DFT results

RPBE//rev-vdW-DF2 gives the reaction Mo(N(CH3)2)2* → Mo(CH3NCH2)(N(CH3)2)* + H* on Mo(111) an activation energy from the adsorbed reactant of 0.57 eV.
rev-vdW-DF2 predicts that dissociation of adsorbed cyclo[C(CHCH)CHCHCHCHCH] into cyclo[C(CHC)CHCHCHCHCH]* and H* on Ru(0001) (remark: this method missed its lab check) has an activation energy from the adsorbed reactant of 0.35 eV.